Simulation summary

* orthorhombic Ir7CoFe4 [Cmmm, No. 65]: r2SCAN meta-GGA (remark: not the ground state) magnetization M 1.20 Bohr magnetons per atom
* monoclinic Li3SbNi2O6 [C2/m, No. 12], (010)-oriented surface, thickness t = 13.4 Å: r2SCAN+rVV10 magnetization M 0.33 Bohr magnetons per atom
* orthorhombic FeCa3N3 [Cmcm, No. 63], (001)-oriented surface, thickness t = 5.0 Å: HSE06 hybrid DFT magnetization M 0.43 Bohr magnetons per atom
* rhombohedral TiInTl2Cl6 [R-3, No. 148]: rev-vdW-DF2+SOC magnetization M 0.10 Bohr magnetons per atom
* orthorhombic CrZr2N3 [Immm, No. 71], (010)-oriented surface, thickness t = 9.0 Å: r2SCAN+rVV10 magnetization M 0.45 Bohr magnetons per atom
* monoclinic MnGa2O4 (manganese gallate) [C2/m, No. 12], (110)-oriented surface, thickness t = 11.5 Å: r2SCAN meta-GGA (remark: not the ground state) magnetization M 0.71 Bohr magnetons per atom
* triclinic Ni4Pt2Co [P-1, No. 2]: DFT (PBEsol) magnetization M 0.73 Bohr magnetons per atom
* orthorhombic Ni4GdGe [Cmmm, No. 65]: DFT (PBEsol) magnetization M 1.18 Bohr magnetons per atom
* tetragonal NdTeCl [P4/nmm, No. 129]: HSE06 hybrid DFT magnetization M 1.00 Bohr magnetons per atom
* orthorhombic CoCrP [Pnma, No. 62], (001)-oriented surface, thickness t = 13.1 Å: vdW-DF-C09 magnetization M 0.54 Bohr magnetons per atom
* monoclinic Cr2Ag2SiS6 [C2/m, No. 12]: r2SCAN+rVV10 (remark: not the ground state) magnetization M 0.55 Bohr magnetons per atom
* RhW, slab model of the (110) surface, slab thickness ca. 8 Å, Miller indices {100} in the underlying cubic lattice, Co substitution at the outermost Rh positions: DFT (PBEsol) magnetization M 0.16 Bohr magnetons per atom